Calculated properties

| Crystal | Space group | Case | Method | Result |
|---|---|---|---|---|
| Cs2HgI4 | P21 | Te substituting for I (site 3 of 4), 1 in 16 | HSE06 | calculated widest gap near the Fermi level 0.744 eV; calculated gap between filled and empty levels 0.000 eV |
| In5P2As3 | F222 | sulfur on the arsenic site (site 2 of 2), 1/9 substitution | HSE06 | substitution energy 0.4 eV |